Simulation summary

1. Fe3Cu (Pm-3m): r2SCAN net spin moment 2.10 Bohr magnetons per atom
2. Mn3P (I-4): PBEsol net spin moment 0.21 Bohr magnetons per atom
3. MgHg2Be2S5 (I-4m2), on the lattice of MgHg2Be2Se5: HSE06 calculated bandgap energy 1.93 eV
4. PbCd3SeTe3 (R3m): LAK (remark: doubtful: it includes the strain energy of another functional's geometry) E_form -0.58 eV/atom
5. Sr3SiO (Imma), +1% biaxial strain in the (100) plane: PBEsol ΔE vs. the undeformed cell 1.727 meV/atom, half-trace of the in-plane stress tensor (compression negative) 1.136 GPa
6. Nb3Cr3Ge2 (R32), on the lattice of V3Cr3Ge2: r2SCAN mean nearest-neighbour distance 2.370 Å, average of the 14 shortest interatomic distances from the Nb site 2.697 Å
7. Co4NiAl5 (P4/mmm): PET-OMat-S (machine-learned potential) volume per atom 11.7 A^3/atom
8. C7H8S (P2_1), external pressure of 2 GPa: HSE06+BSE EB of the lowest-lying direct exciton 0.856 eV, refractive index at 589 nm including excitonic effects 1.935